When a C atom (bonded to H, O and 2 C) of intact adsorbed AlMe2(OiPr) on bare Ru(0001) (coverage 0.99 per nm²) is calculated with RPBE ΔSCF on r2SCAN+rVV10 geometries (remark: not checked against measurements; at best metastable, as a reacted form is lower), the core-level C 1s binding-energy shift (relative to C bonded to H, O and 2 C in gaseous AlMe2(OiPr), after adding the adsorbate-free surface's work function) is -0.86 eV.
We ran DFT (r2SCAN) on a N antisite on the Si site (N(Si)) in β-Si₃N₄ (charge -3) and found that its Bader charge of Si (one atom 3.4 Å from the defect's centre) is 3.08 e, its Bader charge of N (one atom 3.4 Å from the defect's centre) is -2.31 e, its Bader charge of Si (one atom 3.5 Å from the defect's centre) is 3.07 e and its Bader charge of Si (one atom 3.8 Å from the defect's centre) is 3.07 e.